With HSE06 hybrid DFT, we obtain for Ir1 Mg2 O8 Pt1 in Cmmm a magnitude of the largest O magnetic moment within atomic spheres of 0.33 Bohr magnetons and a magnitude of the largest Pt magnetic moment within atomic spheres of 0.16 Bohr magnetons.